{"formula": "monoclinic hafnium(IV) oxide", "sg": "P21/c", "case": "silicon substituting for hafnium neighboring magnesium substituting for hafnium, charge -1, spin 1/2, about C1 symmetry, nucleus: Si with 5 O at 1.67 to 1.84 Å, part of the defect, 1.72 Å from the atom with the most spin", "xc": "HSE06", "remark": "this charge is never the stable one; the isotropic part lacks core polarization", "smallest-magnitude principal value of the ²⁹Si hyperfine tensor [MHz]": 20.9, "middle principal silicon-29 HFC value by magnitude [MHz]": 22.3, "silicon-29 hyperfine interaction along the principal axis of strongest coupling [MHz]": 22.9}
{"formula": "H/Si(100)-(2×1) (two H per dimer, one on each atom)", "case": "one impact of a neutral 50 eV Ar atom, incident along the normal, on a line that passes 0.35 Å from H 1.4 Å above the top and 0.28 Å from Si at the top, slab at 0 K", "xc": "r2SCAN molecular dynamics", "remark": "one trajectory, not a mean", "maximum depth d_max of Ar below the topmost host atom (negative above it) [angstrom]": 0.35, "closest-approach distance r_min of the projectile to any hydrogen atom [angstrom]": 1.47, "closest-approach distance r_min of the projectile to any silicon atom [angstrom]": 1.42, "max. recoil KE of any Si slab atom [eV]": 31.84, "max. recoil KE of any H slab atom [eV]": 6.08}
{"formula": "Σ3 (112)[1-10] symmetric tilt grain-boundary diffusion of the substitutional Ge–vacancy pair, vacancy on Al sites, in CsCl-type IrAl", "xc": "PBEsol", "remark": "not checked against measurements", "migration activation energy Ea,m parallel to [1-10] [eV]": 2.36, "migration activation energy Ea,m parallel to [11-1] [eV]": 2.97, "migration barrier along the easiest direction, referenced to bulk [eV]": -0.18, "migration barrier in the easiest direction minus the bulk's, plus the segregation energy [eV]": -0.41}
{"formula": "cadmium(II) telluride (CdTe)", "sg": "F-43m", "case": "in shear on (111) along [-1-12], other stresses relaxed", "xc": "r2SCAN", "remark": "past the first instability in r2SCAN", "minimum eigenvalue of the acoustic tensor at 28% shear strain [GPa]": -0.5, "minimum eigenvalue of the acoustic tensor at 31.5% shear strain [GPa]": -1.6, "minimum eigenvalue of the acoustic tensor at 35% shear strain [GPa]": -2.7}
{"formula": "lone Cr adatom on the bare (010) face of NiSi (space group No. 62 in the Pnma setting, b shortest)", "xc": "rev-vdW-DF2", "remark": "the same calculation in r2SCAN+rVV10 missed its lab check on barriers; the adatom is metastable, as it's lower once it enters or rearranges the surface; the thin slab distorts; the surface is metastable, as it has a lower form", "lowest hopping diffusion barrier [eV]": 0.977, "hopping diffusion barrier along the second easiest direction [eV]": 1.492}
{"formula": "the aqueous cleavage of the Sc-O bond of ScCl2(H2O)-OSc(OH)2(H2O) (a cluster model of Sc2O3) by HF with H3O⁺", "case": "3 further explicit waters, etchant at 1 mol/L, its parts already together, a path on which the metal first binds the new group", "xc": "PBE0-D3(BJ)/SMD//B3LYP-D4", "remark": "this method missed its lab check; the metal has fewer neighbors than in many solids, so may react far more easily than its film; the metal may hold too few waters; ωB97M-V's barriers on metals are below measured ones; forms with a further bridge, which can be much lower, were left out", "maximum Gibbs energy rise from the reactants or any minimum to a later transition state at 25 °C [kJ mol⁻¹]": 46.0, "log10 k (Eyring, per bond, k in s⁻¹, 25 °C, 1 M preassociated etchant)": 4.7}
{"formula": "amorphous In-Ga-Zn oxide (In:Ga:Zn = 1:2:1)", "case": "In atom (bonded to 6 O; 3.61 Å from the defect) at interstitial H (charge -1; as a hydroxyl; nearest metals Ga at 2.2 Å, Zn at 2.4 Å, Zn at 2.5 Å, Ga at 2.5 Å and Zn at 2.6 Å)", "xc": "r2SCAN", "remark": "such values missed their lab check, which had only other elements; a learned potential made the glass; metals trap two of the electrons, and in HSE06 such forms are almost never as stable as charge +1; includes a lasting rearrangement of the glass", "quadrupole coupling constant C_Q of ¹¹⁵In [MHz]": 88, "ηQ": 0.70}
{"formula": "Br-substituted ZnO (P63mc, O-site dopant fraction 1.39%, dopant density 5.9×10²⁰ cm⁻³)", "case": "periodic array of neutral dopants, at the undoped r2SCAN lattice, no spin-orbit coupling", "xc": "TASK on r2SCAN geometries", "remark": "not checked against measurements", "no. of mobile electrons per dopant atom": 1}
{"formula": "2H-aluminium nitride", "case": "aluminum vacancy neighboring zinc substituting for aluminum, net spin 3 μB at charge -1 and 2 μB at charge -2", "xc": "DD-r2SCAN", "remark": "the spin is unsure; the pair isn't bound at some charges", "(2−/1−) CTL above the VBM [eV]": 2.82, "(2−/1−) CTL below the CBM [eV]": 3.83}
{"formula": "interstitial H in amorphous In-Al-Zn oxide (In:Al:Zn = 3:1:2)", "xc": "HSE06", "remark": "a learned potential made the glass; not checked against measurements; in r2SCAN it would probably ionise first at some sites", "std. dev. of the lowest single-hop energy barrier over sites, H migration among metal sites, charge state -1 [eV]": 0.39}
{"formula": "CH2CH2I adsorbed on Mo(110) precovered with 2.9 (CH3)3CN per nm²", "case": "1.75 nm² cell", "xc": "rev-vdW-DF2", "remark": "an adsorbed state may be short-lived", "Bader net charge Q_ads [e]": -0.69, "change in work function due to adsorption [eV]": 0.43, "harmonic ν_max of the adsorbate [cm-1]": 3134}
{"formula": "amorphous SiO2 surface model (OH coverage = 4.1 nm⁻²)", "case": "band of the C-H stretch of CH bonded to two C and Ru (4 modes per cell) at the reacting site before the step O-H* + O-Ru(EtCp)* → (O)2Ru* + EtCpH (earlier: Ru(EtCp)(dmpd) binds at O-H and loses dmpd as Hdmpd; dmpd = 2,4-dimethylpentadienyl), 1.5 nm² cell", "xc": "r2SCAN+rVV10", "remark": "such values missed their lab check in r2SCAN+rVV10; one small patch, and a learned potential made the glass", "harmonic wavenumber of the lowest mode in the band [cm-1]": 3195, "highest harmonic frequency in the band [cm-1]": 3221}